U3Fe2Si7 (space group Cmmm); r²SCAN; elastic stiffness constant C11: 274 GPa; elastic stiffness constant C12: 74.7 GPa; elastic stiffness constant C13: 53.1 GPa; elastic stiffness constant C22: 256 GPa; elastic stiffness constant C23: 63.8 GPa; elastic stiffness constant C33: 242 GPa
Sc2Au4ZnGa (space group R-3m); r²SCAN; elastic stiffness constant C11: 149 GPa; elastic stiffness constant C12: 112 GPa; elastic stiffness constant C13: 100 GPa; elastic stiffness constant C33: 157 GPa; elastic stiffness constant C44: 12.7 GPa; elastic stiffness constant C14: -7.4 GPa